First-principles data

We ran LAK on an O atom occupying a N lattice site (O$_\text{N}$) in hexagonal tungsten mononitride (space group P$\bar{6}$m2, #187) (5.56% O doping, +0.8% biaxial strain in the (0001) plane) and found that its density of states within about 0.4 eV of the Fermi level is 0.422 states/eV per atom. When a neutral tellurium vacancy defect (site 1 of 2) in trigonal Ga<sub>4</sub>Te<sub>2</sub>SeS (space group #156) (32-atom cell) is calculated with LDA, the computed gap between filled and empty levels is 0.092 eV. When Br$_2$ClLa (space group Pm, #6) is calculated with PBEsol, the shear modulus (Hill average) is 17.06 GPa, the Young's modulus (Hill average) is 43.60 GPa, the highest zone-centre vibration of the computed cell is 212.6 cm⁻¹, the energy of mixing from LaCl3 and LaBr3 in the P63/m structure is 4.435 meV/atom, the Poisson's ratio (Hill average) is 0.278 and the longitudinal speed of sound in a polycrystal is 3.386 km/s. When a (010) slab of ordered Al$_{0.75}$In$_{0.25}$N (space group Cm, #8) (4.8 Å thin film) is calculated with r2SCAN, the surface energy is 2.13 J/m2. We ran SevenNet-l3i5 (machine-learned potential) on Sc2AlGaO6 (space group Cm) and found that its bulk modulus is 149 GPa. When SnGeS4 (space group P3m1) is calculated with LDA, the computed widest gap near the Fermi level is 0.481 eV and the computed gap between filled and empty levels is 0.481 eV. When a neutral Nb vacancy in Nb2C (space group P-3m1) (27-atom cell) is calculated with PBE, the density of states within about 0.4 eV of the Fermi level is 0.554 states/eV per atom. We ran revTPSS on a (110) slab of rock-salt calcium selenide (space group Fm$\bar{3}$m, #225) (8.4 Å thin film) and found that its ionization energy is 4.48 eV.